2H-MoTe2 (P63/mmc) with Re on 2% of the Mo sites (2.6×10²⁰ cm⁻³), bulk layered crystal, periodic array of neutral dopants, at the undoped r2SCAN+rVV10 lattice, site symmetry mm2, no spin-orbit coupling / r2SCAN on r2SCAN+rVV10 geometries (remark: not checked against measurements; another form is close in energy, and other methods may prefer it; one dopant per cell can't show mixed charge states) / number of free carriers per dopant in the host's bands 0.00
hexagonal SiC (4H, P6₃mc) with 3.0×10²¹ V atoms/cm³ occupying 6.25% of the Si positions, periodic array of neutral dopants, site beside 4 C (quasi-cubic), at the undoped r2SCAN lattice, no spin-orbit coupling / TASK on r2SCAN geometries (remark: not checked against measurements; one dopant per cell can't show mixed charge states) / number of free carriers per dopant in the host's bands 0.00
R3m InGaZnO4 with Sb substituted for 4% of the In atoms (4.9×10²⁰ cm⁻³), crystal with Ga and Zn in separate layers, periodic array of neutral dopants, at the undoped r2SCAN lattice, no spin-orbit coupling / r²SCAN (remark: not checked against measurements; one dopant per cell can't show mixed charge states) / number of free carriers per dopant in the host's bands 0.00
2H-MoSe2 (P63/mmc) with W on 4.17% of the Mo sites (6.7×10²⁰ cm⁻³), bulk layered crystal, periodic array of neutral dopants, at the undoped r2SCAN+rVV10 lattice, no spin-orbit coupling / r2SCAN on r2SCAN+rVV10 geometries (remark: not checked against measurements) / number of free carriers per dopant in the host's bands 0.00
GaAlAs2:C (P-4m2, [C] = 6.8×10²⁰ cm⁻³, 6.25% of Al sites), ordered alloy, periodic array of neutral dopants, at the undoped r2SCAN lattice, no spin-orbit coupling / r²SCAN (remark: not checked against measurements; one dopant per cell can't show mixed charge states) / number of free carriers per dopant in the host's bands 0.00
In2O3 (Ia-3) doped with scandium to 4.8×10²⁰ cm⁻³ (1.56% of the indium sites), periodic array of neutral dopants, site beside 6 O, at the undoped r2SCAN lattice, site symmetry 2, no spin-orbit coupling / LAK on r2SCAN geometries (remark: not checked against measurements; another form is close in energy, and other methods may prefer it) / number of free carriers per dopant in the host's bands 0.00
AlN (space group P6_3mc) doped with 6.7×10²⁰ cm⁻³ of Sn replacing 1.39% of the Al atoms, periodic array of neutral dopants, at the undoped r2SCAN lattice, no spin-orbit coupling / r²SCAN (remark: not checked against measurements; one dopant per cell can't show mixed charge states) / number of free carriers per dopant in the host's bands 0.00
hexagonal 2H-WSe2 (P63/mmc) with W sites 4.17% occupied by Mo (6.7×10²⁰ dopants/cm³), bulk layered crystal, periodic array of neutral dopants, at the undoped r2SCAN+rVV10 lattice, no spin-orbit coupling / r2SCAN on r2SCAN+rVV10 geometries (remark: not checked against measurements) / number of free carriers per dopant in the host's bands 0.00
Zn2SnO4 (P4122) with Hf on 12.5% of the Zn sites (3.1×10²¹ cm⁻³), periodic array of neutral dopants, site beside 6 O, at the undoped r2SCAN lattice, site symmetry 1, no spin-orbit coupling / LAK on r2SCAN geometries (remark: not checked against measurements; another form is close in energy, and other methods may prefer it; one dopant per cell can't show mixed charge states) / number of free carriers per dopant in the host's bands 0.00
R3m InGaZnO4 with 11.1% of the Ga atoms replaced by B (1.4×10²¹ cm⁻³), crystal with Ga and Zn in separate layers, periodic array of neutral dopants, at the undoped r2SCAN lattice, site symmetry m, no spin-orbit coupling / TASK on r2SCAN geometries (remark: not checked against measurements; another form is close in energy, and other methods may prefer it) / number of free carriers per dopant in the host's bands 0.00
heavily Sn-doped diamond (Fd-3m, doping concentration 2.8 × 10²¹ cm⁻³, 1.56% of C lattice sites), periodic array of neutral dopants, at the undoped r2SCAN lattice, no spin-orbit coupling / LAK on r2SCAN geometries (remark: not checked against measurements) / number of free carriers per dopant in the host's bands 0.00
ZnO (P63mc) with Re on 2.78% of the Zn sites (1.2×10²¹ cm⁻³), periodic array of neutral dopants, at the undoped r2SCAN lattice, site symmetry 1, no spin-orbit coupling / HSE06 on r2SCAN geometries (remark: not checked against measurements; another form is close in energy, and other methods may prefer it; one dopant per cell can't show mixed charge states) / number of free carriers per dopant in the host's bands 0.00